{"formula": "bcc Ta(111) on tetragonal BaTe3(101), fit 2", "xc": "r2SCAN+rVV10", "remark": "this method failed a lab check: work of separation", "ideal work of separation [J m-2]": 2.93}
{"formula": "YSi3 electrode on HfO2", "xc": "DFT (r2SCAN)", "remark": "a learned potential made the glass; this method failed a lab check: effective work function on HfO₂", "effective work function [eV]": 3.53}